First-principles data

PBEsol+DMFT predicts that Mo2SnS5Se [Cm] (-3% biaxial strain in the (001) plane) has a maximum dynamically screened moment of a d shell in the paramagnetic state of 0.053 μB and a maximum equal-time d-shell moment of 1.717 μB. PBEsol+DMFT gives Rh2Ir7 [P-31m] a maximum dynamically screened moment of a d shell in the paramagnetic state of 0.080 μB, a maximum equal-time d-shell moment of 1.282 μB and a mass enhancement m*/m of 1.039. PBEsol+DMFT predicts that Mo2WC3 [Amm2] has a maximum dynamically screened moment of a d shell in the paramagnetic state of 0.049 μB, a maximum equal-time d-shell moment of 1.702 μB and a mass enhancement m*/m of 1.043. PBEsol+DMFT gives TaV2Ga [P4/mmm] a maximum dynamically screened moment of a d shell in the paramagnetic state of 0.262 μB, a maximum equal-time d-shell moment of 1.919 μB and a mass enhancement m*/m of 1.276. PBEsol+DMFT predicts that AgPdO2 [Pmmm] (+2% biaxial strain in the (001) plane, other dimensions held) has a maximum dynamically screened moment of a d shell in the paramagnetic state of 0.024 μB, a maximum equal-time d-shell moment of 0.874 μB and a mass enhancement m*/m of 1.019. PBEsol+DMFT gives Al3Fe4Si [P4/mmm] a maximum dynamically screened moment of a d shell in the paramagnetic state of 0.546 μB, a maximum equal-time d-shell moment of 1.702 μB and a mass enhancement m*/m of 1.581. PBEsol+DMFT gives NiSi2P3 [Imm2] (+3% uniaxial strain along [100]) a maximum dynamically screened moment of a d shell in the paramagnetic state of 0.119 μB, a maximum equal-time d-shell moment of 0.991 μB and a mass enhancement m*/m of 1.291. PBEsol+DMFT predicts that CrCdInF6 [P312] (on the lattice of MoCdInF6) has a maximum dynamically screened moment of a d shell in the paramagnetic state of 2.941 μB and a maximum equal-time d-shell moment of 3.022 μB. PBEsol+DMFT gives VKBr4Cl2 [I-4m2] a maximum dynamically screened moment of a d shell in the paramagnetic state of 0.051 μB and a maximum equal-time d-shell moment of 1.613 μB. PBEsol+DMFT gives NiLiMg2 [P4/mmm] a maximum dynamically screened moment of a d shell in the paramagnetic state of 0.102 μB, a maximum equal-time d-shell moment of 0.875 μB and a mass enhancement m*/m of 1.203. PBEsol+DMFT predicts that AgNi4 [R-3m] (on the lattice of Pd4Ag) has a maximum dynamically screened moment of a d shell in the paramagnetic state of 0.636 μB, a maximum equal-time d-shell moment of 1.053 μB and a mass enhancement m*/m of 4.099. PBEsol+DMFT gives MoCl6 [R-3] (at 8 GPa) a maximum dynamically screened moment of a d shell in the paramagnetic state of 0.000 μB and a maximum equal-time d-shell moment of 1.708 μB. PBEsol+DMFT predicts that Mo3TaNb2 [Cmm2] has a maximum dynamically screened moment of a d shell in the paramagnetic state of 0.099 μB, a maximum equal-time d-shell moment of 1.757 μB and a mass enhancement m*/m of 1.083. PBEsol+DMFT predicts that monoclinic WNiO4 (+3% biaxial strain in the (100) plane) (remark: not the ground state) has a maximum dynamically screened moment of a d shell in the paramagnetic state of 1.866 μB and a maximum equal-time d-shell moment of 1.906 μB. PBEsol+DMFT gives Ni3Si [Pm-3m] (+6.75% shear strain between [110] and [001]) a maximum dynamically screened moment of a d shell in the paramagnetic state of 0.079 μB, a maximum equal-time d-shell moment of 1.002 μB and a mass enhancement m*/m of 1.475. PBEsol+DMFT gives NiMgO2 [Pmmm] a maximum dynamically screened moment of a d shell in the paramagnetic state of 1.878 μB and a maximum equal-time d-shell moment of 1.908 μB.